First-principles data

At the DFT-HSE06 level, Al replacing Hf in the TiN(001)/m-HfO₂(010)/TiN(001) stack with 7.5 additional O per square nanometre (interface 2, m-HfO₂ side, 10.8 Å from the electrode's surface plane, site bonded to 7 O, 9.4×10¹³ /cm²) (remark: one site in one model) shows a defect charge q for the Fermi level at that of the electrode of -1 e, a number of electrons donated to the metal gate by the defect, Bader partitioning of -0.41, a closest-neighbor bond length of the Al atom, to O of 1.86 Å and a Q_Bader(Al) of 2.59 e.
At the DFT-r2SCAN level, F on O's site in a stack of monoclinic ZrO2(010) between TiN(001) electrodes (9.8 Å from the electrode's outer plane at interface 1, in the monoclinic ZrO2, at a site bonded to 3 Zr, 9.2×10¹³ per cm²) (remark: one site in one model; the oxide holds a little charge at the Fermi level) shows a defect charge q for the Fermi level at that of the electrode of 1 e.